| formula | case | theory | remark | stable charge with the Fermi level at the VBM of orthorhombic Hf0.5Zr0.5O2 [e] | stable charge with the Fermi level at the CBM of orthorhombic Hf0.5Zr0.5O2 [e] |
|---|---|---|---|---|---|
| an O vacancy near the interface of orthorhombic Hf0.5Zr0.5O2(100) on amorphous Al2O3 | 4.6 Å into the orthorhombic Hf0.5Zr0.5O2 from interface 2, at a site bonded to 1 Hf + 2 Zr | HSE06 | one site in one model; shallow levels aren't counted | 2 | -2 |